{"compound": "B solute at the (11-22)[1-100] STGB in hcp Ru", "system": "areal solute density 1.06 atoms/nm²", "method": "RPBE", "remark": "the same calculation in r2SCAN missed its lab check", "segregation energy at the most stable site, relative to the most stable site in bulk Ru (negative = bound) [eV]": -1.41}